DFT results

the reaction CH3CH2OH* → CH2CH2OH* + H* on Ru(0001) precovered with 5.9 Cl per nm², 1.02 nm² cell / r²SCAN+rVV10//rev-vdW-DF2 (remark: the same calculation in rev-vdW-DF2 missed its lab check on clean surfaces' barriers; the barrier may be too high, as the path starts above the reactants' lowest state; any barrier to entering the layer is left out) / energy of the transition state relative to the gas-phase reactant: -0.34 eV
amorphous multicomponent oxide with In, Ga and Zn cations in a mole ratio of 4:2:3, O atom (neighbours In at 2.05 Å (which has 5 O), In at 2.06 Å (5 O), In at 2.14 Å (5 O); 2.54 Å from the defect) at an O vacancy with one H 3.5 Å away (charge -1; as H on metal; the missing O was bonded to 3 In and 1 Zn; the metals nearest to the vacant site are In at 1.9 Å, In at 2.2 Å, In at 2.2 Å, In at 2.4 Å and Zn at 2.9 Å) / LAK on r²SCAN geometries (remark: such values missed their lab check; a learned potential made the glass; it may ionize in a larger cell; metals trap two of the electrons, and in HSE06 such forms are almost never as stable as charge +1) / quadrupole coupling C_Q of ¹⁷O: 2.77 MHz / field-gradient asymmetry η: 0.23
alpha-Al2O3 in #167, platinum on the aluminum site, charge -1, spin 1, about C3 symmetry, nucleus: O with 4 Al at 1.81 to 2.01 Å, 4.23 Å from the atom with the most spin, mean of 3 alike / PBEsol on HSE06 geometries / isotropic ¹⁷O hyperfine coupling a: -3.07 MHz / axial ¹⁷O hyperfine coupling b (A∥ = a + 2b): -0.56 MHz / net spin on the atom (in its Voronoi cell): 0.006 electrons
baddeleyite-type HfO2, yttrium–tin complex (Y_Hf–Sn_Hf), charge 0, spin 1/2, about C1 symmetry, nucleus: O with 3 Hf at 2.05 to 2.13 Å, 2.74 Å from the atom with the most spin / PBEsol on HSE06 geometries (remark: the sign means little, as η is near 1) / quadrupole coupling eQVzz/h of ¹⁷O: -0.41 MHz
a shorted capacitor of tetragonal (P4mm) PbTiO3 (001) between Pt(001) electrodes, 17 cation planes thick, ending in PbO, fcc Pt strained to fit the film, abrupt single-domain model, with Ba in place of all the outermost cations at its top interface, polarized toward the top interface, planes counted from the interface that the polarization points away from / r²SCAN+rVV10 (remark: not checked against measurements) / density of states at the Fermi level in cation plane 7: 6.1e-06 per eV per cation / density of states at the Fermi level in cation plane 8: 7.7e-06 per eV per cation / density of states at the Fermi level in cation plane 9: 4.4e-07 per eV per cation / density of states at the Fermi level in cation plane 10: 2.8e-06 per eV per cation / density of states at the Fermi level in cation plane 11: 1.1e-06 per eV per cation / density of states at the Fermi level in cation plane 12: 2.9e-05 per eV per cation
SiH4* → SiH3* + H* step on Co/Si-terminated CoSi(100) carrying 0.6 preadsorbed 1,4-diisopropyl-1,4-diazabutadiene (iPr-dad) ligands per nm², 1.56 nm² cell, iPr-dad: 1,4-diisopropyl-1,4-diazabutadiene / r²SCAN+rVV10//rev-vdW-DF2 (remark: the same calculation in rev-vdW-DF2 missed its lab check on clean surfaces' barriers; the energy of spin polarization is rev-vdW-DF2's; the saddle has no imaginary mode on a rigid slab; the saddle is mainly another motion than the bond's breaking; the slab's lower magnetic state isn't used) / reverse activation barrier from the separately adsorbed products: 0.80 eV
gaseous Hf(vinyl)(NMe2)3, name: tris(dimethylamido)(vinyl)hafnium / B2GP-PLYP-D3(BJ)//ωB97X-D3(BJ) (remark: not checked against measurements; the ion is at best metastable) / adiabatic electron affinity: -0.44 eV / anion vertical detachment energy: 0.16 eV
zinc-blende ZnSe in F-43m, Pt on Zn's site / DD-RSH-CAM / zero phonon line (hole capture at charge -1): 1.95 eV / relaxation energy (hole capture at charge -1): 0.28 eV / mean phonon energy (hole capture at charge -1): 20 meV / lower bound on the Huang Rhys factor (hole capture at charge -1): 13.9 / classical barrier to nonradiative capture (hole capture at charge -1): 2.49 eV / emission peak if radiative (hole capture at charge -1): 1.67 eV
Zn-substituted SiGe (F-43m, Si-site dopant fraction 6.25%, dopant concentration 1.5×10²¹ cm⁻³), ordered alloy phase, periodic dopants in the neutral charge state, undoped r2SCAN lattice vectors, spin-orbit effects omitted / TASK on r²SCAN geometries (remark: the same calculation in HSE06 missed its lab check) / computed change in the band gap (undoped host with as many holes in jellium): 0.070 eV / optical effective mass (undoped host with as many holes in jellium): 0.367 m_e / unscreened plasma energy (undoped host with as many holes in jellium): 3.32 eV
Ge(100)-(2×1):H with one H per dimer Ge atom, recoil ejection of Ge from the surface, 0 K, 1.28 nm² cell, one trajectory: Ge kicked outward along the normal with 10.96 eV, 4 Ge-Ge bonds to the surface, 2.72 Å below the topmost atom / r²SCAN molecular dynamics / rise of the Ge (at 9.8 fs): 0.52 Å / rise of the Ge (at 21.07 fs): 1.05 Å / rise of the Ge (at 33.42 fs): 1.56 Å / rise of the Ge (at 46.62 fs): 2.08 Å / rise of the Ge (at 59.82 fs): 2.56 Å / rise of the Ge (at 73.02 fs): 3.01 Å
ordered Sc0.125Al0.875N in #8, cadmium on the scandium site, ordered alloy / DD-RSH-CAM (remark: this method missed its lab check on levels) / emission width at 300 K (electron capture at charge 0): 0.57 eV
short-circuited TiN(111)/wz-Al0.67Sc0.33N(0001)/TiN(111) heterostructure with each electrode terminated by its Ti plane, 8 cation planes thick, ordered alloy with zigzag chains of the rarer cation, rock-salt TiN strained to fit the film, single domain, with Al in place of the metal of the electrode's first plane at its top interface, polarized toward the top interface / TASK on r²SCAN+rVV10 geometries (remark: the same calculation in HSE06 missed its lab check; the electrode is strained by up to 5.6%) / electron barrier (interface that the polarization points away from): 0.92 eV / electron barrier (interface that the polarization points toward): 2.09 eV / hole barrier (interface that the polarization points away from): 3.10 eV / hole barrier (interface that the polarization points toward): 1.93 eV
gas-phase dissociation ScCl2(NEt2)⁻ → ScCl2 + NEt2⁻ / ωB97M-V//ωB97X-D3(BJ) (remark: not checked against measurements; unsure, as CCSD(T) disagrees) / dissociation energy at 0 K: 4.27 eV
cubic Y2O3 in #206, aluminum on the yttrium site, Y site type: 6 × O at mean 2.28 Å, spin polarization 0 μB at q = 0 and 1 μB at q = -1 / DD-r²SCAN / mass-weighted displacement ΔQ between the charge states (0/-1): 2.75 amu^½ Å / largest displacement of an atom between the charge states (0/-1): 0.14 Å
gas-phase dissociation Te(NH2)(NHtBu) → Te(NH2) + NHtBu / B2GP-PLYP-D3(BJ)//ωB97X-D3(BJ) (remark: not checked against measurements) / bond dissociation energy at 0 K: 2.15 eV
Ti(0001) whose terrace holds 3.4 I atoms per nm², etch step *TiI2 + *I → TiI3(g) (the Ti is an adatom, and takes I from the terrace), surface area of 1.19 nm² per cell / rev-vdW-DF2//r²SCAN+rVV10 (remark: not checked against measurements; its electronic state is in doubt; r2SCAN+rVV10's magnetism here may be an artefact; the open-shell product is less sure; the product is barely a minimum) / desorption energy of the gaseous product: 5.49 eV
In-Zn-O in the amorphous phase (In:Zn at. ratio 5:1), O atom (bonded to 4 In at 2.12 to 2.38 Å), pristine, quenched model 6 / r²SCAN (remark: such values missed their lab check; a learned potential made the glass) / quadrupole coupling C_Q of ¹⁷O: -2.09 MHz / field-gradient asymmetry η: 0.60
Ga+P co-substituted Hf0.5Zr0.5O2 with the tetragonal P42/nmc structure (cation-site fractions: 6.25% Ga, 6.25% P), zero external stress, random alloy modelled by one Hf14Zr14Ga2P2O64 SQS / r²SCAN+rVV10 (remark: the tetragonal cell is distorted, and is tetragonal only on average) / mean Bader charge of Ga: 2.01 e / mean Bader charge of Hf: 2.73 e / mean Bader charge of Zr: 2.70 e / mean Bader charge of P: 3.87 e / mean Bader charge of O: -1.37 e
RuCp2 on bare Ni(100), molecularly adsorbed at 1.04 per nm² / r²SCAN+rVV10 (remark: partly dissociated, with a bond stretched by over 18%) / net Bader charge on the adsorbate: -0.39 e / work function change on adsorption: -1.51 eV / magnitude of the adsorbate's Hirshfeld spin moment: 0.00 μB
glassy As2Se3, reaction Se-Se + HCl → Se-Cl + H-Se of one molecule with one Se-Se bond, at one 2.35 Å bond picked for a low transition state and for a low product, with the attacked Se bonded to 1 Se and 1 As, and the leaving Se to 1 Se and 1 As at an angle of 92° to the bond, before the molecule comes / r²SCAN+rVV10 (remark: a learned potential made the glass) / Bader charge of the attacked Se: -0.18 e / Bader charge of the leaving Se: -0.17 e
sinoite (Si2N2O), phosphorus–phosphorus complex (P_Si–P_Si), charge 0, C1 symmetry, local vibrational mode: the highest of 2, mainly a stretch of N-P / PBEsol at r²SCAN's lattice (remark: its lab check passed, but had no case like this) / harmonic wavenumber: 1279 cm-1
ZnF2 (110), reaction Zn(CF3COO)* + F* + CF3COOH(g) → Zn(CF3COO)2* + HF(g) at a top Zn atom (originally bonded to 5 F), surface area of 1.65 nm² per cell / r²SCAN+rVV10 (remark: not checked against measurements; a state may be metastable) / reaction energy of the ligand's uptake: -0.10 eV
[Ag(C10H12N2O8)(H2O)]3- (solvent: water), roughly trigonal bipyramidal, singlet, ligand bound by 2 amine N and 2 carboxyl O; ligand, in any protonation state: ethylenediaminetetraacetate / ωB97M-V/SMD//B3LYP-D4 with no outer waters / intrinsic atomic orbital charge on Ag: 0.70 e / intrinsic atomic orbital charge on the ethylenediaminetetraacetate ligand: -3.58 e / intrinsic atomic orbital charge on the water ligand: -0.11 e / intrinsic atomic orbital charge on the most positive H: 0.375 e
an antiparallel bilayer of CdI2-type ZnBr2 on HfSe2 in AbC CbA stacking, sites lettered from the bottom, anions in capitals, strained to a common lattice / DFT-LDA (remark: not checked against measurements) / energy relative to AbC AcB stacking: 57.27 meV per unit cell / interlayer spacing between the facing atomic planes: 3.654 Å / electrostatic potential step (vacuum above minus below): 132.9 mV
O-deficient site (V_O) with added N close to the a-Al2O3/a-InGaZnO4 interface, 0.2 Å into the a-InGaZnO4 from interface 1 / r²SCAN (remark: one site in one model; shallow levels aren't counted; the defect moves or rebonds away from this site; includes a wider rearrangement of the stack; a more oxidized form may be more stable; its depth differs with its charge) / stable charge with the Fermi level at the VBM of amorphous InGaZnO4: 5 e
amorphous In-Ga-Zn oxide (In:Ga:Zn = 5:1:3), O atom (bonded to 3 In and 1 Zn; 2.96 Å from the defect) (the lower in shift of 2 such) at an O vacancy with one H 3.8 Å away (charge -1; as H on metal; the missing O was bonded to 1 Ga and 2 Zn; the metals nearest to the vacant site are In at 1.6 Å, In at 1.8 Å, Zn at 1.9 Å, Zn at 3.5 Å and In at 3.6 Å) / r²SCAN (remark: not checked against measurements; a learned potential made the glass; it may ionize in a larger cell; metals trap two of the electrons, and in HSE06 such forms are almost never as stable as charge +1; without the cell's charged background, about 0.2 eV higher per unit of positive charge; with the core hole its sign may differ) / initial-state O 1s binding-energy shift (relative to its element's mean in the defect-free film): -0.08 eV / initial-state O 1s binding-energy shift (relative to the same atom without the defect): -0.09 eV
BH2Cl adsorbate on Rh(100) / optB88-vdW//rev-vdW-DF2 (remark: the same calculation in rev-vdW-DF2 missed its lab check; some starts fell apart, so it may be short-lived) / adsorption energy (negative if bound): -2.07 eV / formation energy (against BH3(g), HCl(g) and H2(g)): -3.02 eV
ordered Hf0.5Zr0.5O2 in #7, tungsten–nitrogen complex (W_Hf–N_O), polar orthorhombic phase, alternating Hf/Zr (001) layers, charge state +3, O site coordinated by 2 Hf (2.04–2.13 Å) and 1 Zr (2.17 Å) / r²SCAN (remark: such values missed their lab check) / initial-state O 1s binding-energy shift from the perfect crystal (one atom 1.6 Å from the defect's centre): 3.18 eV / initial-state O 1s binding-energy shift from the perfect crystal (one atom 2.2 Å from the defect's centre, the 3rd highest in value of 3 sorts there): 0.92 eV / initial-state O 1s binding-energy shift from the perfect crystal (one atom 2.2 Å from the defect's centre, the 2nd highest in value of 3 sorts there): 0.98 eV / initial-state O 1s binding-energy shift from the perfect crystal (one atom 2.2 Å from the defect's centre, the highest in value of 3 sorts there): 1.16 eV / initial-state O 1s binding-energy shift from the perfect crystal (one atom 2.6 Å from the defect's centre): 1.35 eV / initial-state O 1s binding-energy shift from the perfect crystal (one atom 2.8 Å from the defect's centre): 1.17 eV
amorphous SiO2 surface with 4.1 OH groups per nm², band of the symmetric C-H stretch of CH2 bonded to C and O (mixed with the symmetric C-H stretch of CH3 bonded to C; one mode per cell) at the reacting site after the step O-H* + SiMe3(OEt) → O-SiMe2(OEt)* + CH4, in-plane cell area of 1.5 nm² / GGA-PBEsol (remark: not checked against measurements; one small patch, and a learned potential made the glass; the product may have lower forms; rough, from few k-points) / infrared intensity (per cell, summed over both in-plane directions): 12 km/mol
bare Ta(110), surface Ta atom (bonded to 10 Ta, and to N and 2 F of the adsorbate; 0.2 Å above the adsorbate-free surface's top heavy atom) beside reacted NF3 (split into N (on Ta) and 3 × F (on Ta)), coverage 0.81 per nm² / RPBE ΔSCF on r²SCAN+rVV10 geometries (remark: its lab check passed, but had no case like this; other products may be lower) / core-level Ta 4f7/2 binding energy (from the Fermi level, calibrated to one measured line): 22.68 eV / core-level Ta 4f7/2 binding-energy shift (relative to the substrate's own line): 1.12 eV
zinc-blende CdTe in F-43m, Ba on Cd's site, with the pure elements as reservoirs / rev-vdW-DF2 with HSE06 band edges (remark: not converged with the cell's size; not checked against measurements) / formation energy with Fermi level in mid gap: -1.56 eV / most stable charge with Fermi level in mid gap: 0.00 e
reaction of WBr5(g) with 5/3 Al(CH3)3(g) to give W(s), 5/3 AlBr3(g) and 5/2 C2H6(g) / rev-vdW-DF2 (remark: this method missed its lab check, putting depositions too far uphill) / electronic reaction energy: -5.64 eV / reaction free energy with each gas at 1 bar (200 °C): -5.88 eV / reaction free energy with each gas at 1 bar (300 °C): -5.96 eV / reaction free energy with each gas at 1 bar (400 °C): -6.03 eV